Computed values

crystal	symmetry	case	theory	remark	result
tetragonal SrCuZnGe2(100)	P4/nmm, no. 129	4.3 Å slab	HSE	doubtful	workfunction 3.6 eV
NbPtCu	P-6m2	(11-20) surface, 8.6 Å film	HSE	-	near-Fermi-level density of states (DOS, window half-width ≈ 0.2 eV) 0.683 states/eV per atom
pyrochlore Lu2Zr2O7	-	-	HSE	-	50th-percentile optical transition energy 10.14 eV
rhombohedral Ag3NbSe3Te	R3m, no. 160	-	GGA-PBEsol	-	atomic volume 29 Å^3/atom
MnBiSe2Br	-	(001)-cut slab, thickness ~13 Å, In replacing the outermost Bi atoms	PBEsol+DMFT	-	largest paramagnetic-state d-shell local moment at long times 4.712 μB; largest instantaneous d-electron local moment 4.745 μB
monoclinic Ge3SiC4	Pm, no. 6	C(Ge)^{0} center (1-fold site), calculated in a cell of 32 atoms	r²SCAN	-	near-Fermi-level density of states (DOS, window half-width ≈ 0.4 eV) 0.209 states/eV per atom
SrNi4O8	R-3m	Be substituting for Ni (site 1 of 2), 1 in 8	GGA-PBEsol	-	cell parameter a 5.567 Å; c lattice constant 17.57 Å; mean dopant-site bond length (CN = 6) 1.858 Å; relative change in mean atomic volume -3.128 %
YAuCuSi2	-	(100) film, about 10 Å thick, with Ag for the outermost Au	GGA-PBEsol	-	workfunction 4.2 eV
two-layer pseudowollastonite (calcium metasilicate)	-	Sb(Ca) center (site 2 of 2), 1 in every 6 substituted	DD-r2SCANH	-	calculated occupied-unoccupied gap 3.846 eV; net magnetic moment of the simulation cell (spin only) 1 μB; highest spin moment of any atom 0.174 μB
tetragonal PtAu2Zn	I-4m2, no. 119	Pt(Au)^{0} center (site 2 of 2), 32 atoms per supercell, pure elements as reference	WC	doubtful: it includes the strain energy of another functional's geometry	energy of formation -0.1 eV
monoclinic Sr2Ti3O8	C2/m, no. 12	Ta(Ti) center (site 2 of 2), 1 in every 6 substituted	HSE	doubtful: it includes the strain energy of another functional's geometry	substitution energy E_sub 1.2 eV
tetragonal ZrNiSi	I4/mmm, no. 139	-	PBEsol+DMFT	-	largest paramagnetic-state d-shell local moment at long times 0.102 μB; largest instantaneous d-electron local moment 1.015 μB; mass enhancement m*/m 1.216
NaMoCl6	R-3	neutral Na-on-Mo antisite, 32-atom cell, from the pure elements	MS-B86bl	doubtful: it includes the strain energy of another functional's geometry	energy of formation 4.3 eV
hexagonal SrMg6Au4	P-6m2, no. 187	-	vdW-DF3-opt2	-	near-Fermi-level density of states (DOS, window half-width ≈ 0.4 eV) 0.439 states/eV per atom
rhombohedral Al3B2N5	R3m, no. 160	V(N)^{0} center (site 5 of 5), 40 atoms per supercell, pure elements as reference	HSE	doubtful: it includes the strain energy of another functional's geometry	energy of formation 5.5 eV
tetragonal ZrCoGe	P4/nmm, no. 129	-	GGA-PBEsol	-	heat of formation -0.8 eV/atom